{"compound": "amorphous SiO2 with 4.1 OH per nm²", "system": "reaction O-H* + AlMe2(OiPr) → O-AlMe(OiPr)* + CH4 (AlMe2(OiPr) = isopropoxodimethylaluminium) at a full inhibitor layer of bis(dimethylamino)dimethylsilane (bound by SiMe2(NMe2)2 + H* → SiC4H12N* + C2H7N; 2.1 per nm²), less one molecule per cell,, 1.45 nm² cell", "method": "optB88-vdW//r2SCAN+rVV10", "remark": "not checked against measurements; one patch of a glass that a learned potential made; the reference layer relaxed to a lower form; the slab has a lower form", "apparent activation energy relative to the separated reactants [eV]": -0.41, "activation barrier relative to the adsorbed state [eV]": 1.28, "ΔETS, inhibited minus uninhibited surface, each at its best site [eV]": 0.73, "reaction energy from the separated reactants to the adsorbed products [eV]": -1.97, "overall energy change of reaction from isolated reactants to isolated products [eV]": -1.84}
{"compound": "Hf-alloyed SrTiO3 perovskite with 1 Hf on the Ti sublattice per 4 formula units", "system": "biaxially strained (001) film, ε = 0%, space group P1, pseudo-cubic frame with a ≤ b", "method": "r2SCAN+rVV10", "remark": "not checked against measurements; for one orientation of the dopants; omits the quantum motion that keeps real SrTiO3 non-polar; includes local shifts around the defects", "mean polar off-centring of titanium along the a axis [angstrom]": 0.049, "mean polar off-centring of titanium along the b axis [angstrom]": 0.047, "mean Ti polar displacement along the c axis [angstrom]": 0.076}
{"compound": "SiH3N(CH3)2 + AlCl3 → SiH2ClN(CH3)2 + AlHCl2 (gas-phase ligand exchange)", "method": "ωB97X-D3(BJ)", "R_Si–H (reacting bond in reactant 1) [angstrom]": 1.49, "BO_Mayer(Si–H) of the reacting bond in reactant 1": 0.95, "Hirshfeld charge q_Si in reactant 1 [e]": 0.34, "length of the reacting Al–Cl bond in the second reactant [angstrom]": 2.07, "Mayer bond order of the second reactant's reacting aluminum–chlorine bond": 1.27, "Hirshfeld charge of the aluminum atom in the second reactant [e]": 0.54}
{"compound": "clean molybdenum (110) surface", "system": "ordered monolayer of the phosphonic acid C18H39O3P (R-PO(OH)2 → RPO3* + H2, R = octadecyl), packing density 4.09 molecules/nm², 2 per supercell", "method": "optB88-vdW on rev-vdW-DF2 geometries", "remark": "not checked against measurements", "per-molecule reaction energy ΔEr (from the uncoated surface and gaseous reactant, ΔEr < 0 favorable) [eV]": -5.44}
{"compound": "S solute at the Σ13 (320)/[001] symmetrical tilt grain boundary of fcc Cu", "system": "1 solute atom per 0.69 nm²", "method": "DFT-r2SCAN", "remark": "only its sign was checked against measurements", "Rice-Wang change in work of separation per solute atom, solute at its most stable site on either fracture surface (negative if embrittling) [eV]": -1.81, "change in the Griffith work of interfacial separation due to the solute (most stable site on either fracture surface) [J/m²]": -0.42}
{"compound": "single gas-phase pair of neutral V and Zr atoms", "system": "head-on impact, CM-frame energies, lowest electronic state obtained", "method": "scalar-relativistic ωB97M-V", "remark": "not checked against measurements", "distance of closest approach r0 at E = 1 eV [angstrom]": 1.655, "distance of closest approach r0 at E = 3 eV [angstrom]": 1.577, "distance of closest approach r0 at E = 10 eV [angstrom]": 1.431, "distance of closest approach r0 at E = 30 eV [angstrom]": 1.248, "distance of closest approach r0 at E = 100 eV [angstrom]": 1.016, "distance of closest approach r0 at E = 300 eV [angstrom]": 0.802}
{"compound": "substrate-free alpha-Al2O3 film (R-3c corundum) with (11-20) orientation and 6 layers of cations", "system": "Miller indices referred to a 4.8 × 4.8 × 13.0 Å cell, 4 H2O adsorbed per 36 Å² surface cell on each side", "method": "r2SCAN+rVV10", "remark": "not checked against measurements; some molecules are loosely bound and turn easily; sensitive to the arrangement of H; the k-mesh can miss a band edge", "ionization energy of the surface with the higher vacuum level [eV]": 6.54, "depth of the valence band maximum below the lower of the two surface vacuum levels [eV]": 6.01, "electron affinity of the surface with the higher vacuum level [eV]": 1.27, "electron affinity χ at the face with the lower vacuum level [eV]": 0.75, "calculated E_gap (counting any surface states) [eV]": 5.3}
{"compound": "gaseous SnMe3(CH2Ph)", "system": "name: (benzyl)trimethyltin", "method": "binary-encounter-Bethe (BEB) theory on Hartree-Fock orbitals with an ωB97M-V threshold", "remark": "not checked against measurements", "electron-impact TICS at 10 eV [Å²]": 0.650, "electron-impact TICS at 12 eV [Å²]": 1.93, "electron-impact TICS at 15 eV [Å²]": 4.45, "electron-impact TICS at 20 eV [Å²]": 10.7, "electron-impact TICS at 30 eV [Å²]": 19.5, "electron-impact TICS at 50 eV [Å²]": 26.7}
{"compound": "gaseous RuOBr⁻", "system": "quintet, anion of: bromooxoruthenium", "method": "B2GP-PLYP-D3(BJ)//ωB97X-D3(BJ)", "Eel(S = 1) − Eel(S = 2) [eV]": 0.39}
{"compound": "SiCl2CH2CHCH2* ⟶ SiClCH2CHCH2* + Cl* at the Si-terminated (011) facet of IrSi (lattice constants b < a < c)", "method": "r2SCAN+rVV10//rev-vdW-DF2", "remark": "the same calculation in rev-vdW-DF2 missed its lab check; no saddle was found on the path; the top lies below the separated reactants or products", "barrier along the proposed path, relative to the adsorbed reactant [eV]": -0.08}
{"compound": "one W atom on free-standing pristine monolayer GaSe", "method": "r2SCAN+rVV10", "remark": "this method missed its lab check; the top is a crossing of two electronic states", "energy at the penetration transition state, referenced to the free atom [eV]": -0.65, "saddle-point energy for W permeation through the sheet, relative to bulk W [eV]": 7.71}
{"compound": "gaseous InCl2(NC4H8)", "system": "name: dichloro(pyrrolidino)indium", "method": "ωB97M-V without VV10//ωB97X-D3(BJ)", "remark": "not checked against measurements", "static electronic polarizability (αxx + αyy + αzz)/3 [Å^3]": 17.6}
{"compound": "an O vacancy near the interface of amorphous HfO2 on monolayer MoS2", "system": "5.2 Å into the amorphous HfO2 from interface 1, at a site bonded to 4 Hf, Fermi level at the VBM of monolayer MoS2, against O2 molecules", "method": "r2SCAN+rVV10", "remark": "one site in one model; not checked against measurements", "E^f (q = +1) [eV]": 4.15, "E^f (q = 0) [eV]": 6.39}
{"compound": "C2* → 2 C* on the Co/Si-terminated CoSi2(110) surface", "method": "rev-vdW-DF2", "remark": "this method missed its lab check; the surface itself rearranges", "forward barrier Ea,fwd, referenced to the adsorbed reactant [eV]": 1.59}
{"compound": "gaseous MoO2Cl2(py)⁻", "system": "doublet, anion of: dichlorodioxo(pyridine)molybdenum", "method": "ωB97X-D3(BJ)", "distance between the central Mo atom and a coordinating O atom [angstrom]": 1.713, "minimum center–ligand bond length r(Mo–Cl) [angstrom]": 2.388, "longest Mo–Cl distance from the central atom to a ligand [angstrom]": 2.393, "internuclear separation R(Mo–N) [angstrom]": 2.311, "Cl-Mo-Cl bond angle [degrees]": 93, "smallest Cl–Mo–N bond angle [degrees]": 82}
{"compound": "gas-phase reaction Zn(NHMe)2 → ZnH(NHMe) + HN=CH2", "method": "CCSD(T)//PBE0-D3(BJ)", "remark": "not checked against measurements", "ΔH‡ (298 K), one step [kJ mol⁻¹]": 175.9}
{"compound": "a-InGaZnO4 at a low density of 5.24 g/cm³", "system": "Ga atom (bonded to 4 O; 2.82 Å from the defect) at an O vacancy (charge 0; the missing O was bonded to 1 In, 1 Ga and 1 Zn; nearest metals Zn at 1.7 Å, In at 1.7 Å, Ga at 2.8 Å, In at 3.1 Å and Ga at 3.3 Å)", "method": "HSE06 on r2SCAN geometries", "remark": "such values missed their lab check; a learned potential made the glass", "⁷¹Ga quadrupolar coupling constant C_Q [MHz]": 20.8}
{"compound": "interstitial Cu in a-SiCN:H with 39 at.% H", "system": "net charge 0, mean of the cells", "method": "DFT-r2SCAN", "remark": "the glass is a bond-switching model", "Bader charge of Cu at the migration saddle point [e]": 0.22, "net spin moment at the transition state of migration [μB]": 1, "nearest-neighbor distance of Cu at the transition state of migration [angstrom]": 1.78, "E_strain of the glass (transition state of migration) [eV]": 0.85}
{"compound": "AlSb", "space_group": "F-43m", "system": "As on Sb's site, neutral", "method": "HSE06 (partly with r2SCAN force constants) + T-matrix and Boltzmann transport", "remark": "the same calculation in r2SCAN missed its lab check", "critical defect concentration for a 10% drop in κL at room temperature [cm⁻³]": 9.3e+18, "critical defect concentration for a 50% drop in κL at room temperature [cm⁻³]": 2e+20}
{"compound": "hcp Ru (10-12)[1-210] symmetrical tilt grain boundary containing F", "system": "with 1.46 solute atoms per square nanometre", "method": "RPBE", "remark": "the same calculation in r2SCAN missed its lab check", "impurity segregation energy at its preferred segregation site, relative to its preferred site in bulk ruthenium (negative if bound) [eV]": -1.03}
{"compound": "superlattice of alternating (110) layers of rock-salt MgO and BeO", "system": "2 and 2 cation planes in turn, stress-free, space group P1, pseudocubic axes a ≤ b, single domain at 0 K and fixed strain", "method": "r2SCAN+rVV10 with PBEsol's Born charges and ε∞", "remark": "not checked against measurements; the rock-salt cell is probably only metastable; r2SCAN+rVV10 misses the rise in permittivity seen in real (Be,Mg)O films", "minimum principal static relative permittivity": 7.38, "middle eigenvalue of ε_static": 8.72, "largest principal zero-frequency dielectric constant": 10.4}
{"compound": "single gas-phase pair of neutral Br and Sr atoms", "system": "lowest-energy spin-unrestricted solution found", "method": "scalar-relativistic ωB97M-V", "remark": "unlike r2SCAN's", "number of spin-up minus spin-down electrons with the atoms 1.3 Å apart": 1}
{"compound": "Hf/C co-substituted zinc-blende Al0.75Sc0.25N with cation-site Hf and anion-site C fractions of 8.33% and 8.33% respectively", "system": "cell and ions relaxed to zero stress, single Al32Sc12Hf4C4N44 SQS cell", "method": "DFT (LDA)", "remark": "not checked against measurements", "a [angstrom]": 4.516}
{"compound": "gaseous ZrCpH⁻", "system": "quartet, anion of: (cyclopentadienyl)hydridozirconium", "method": "ωB97X-D3(BJ)", "remark": "a ground state's spin is unsure", "minimum center–ligand bond length r(Zr–C) [angstrom]": 2.442, "longest Zr–C distance from the central atom to a ligand [angstrom]": 2.476, "distance between the central Zr atom and a coordinating H atom [angstrom]": 2.024, "∠Cp–Zr–H [degrees]": 171}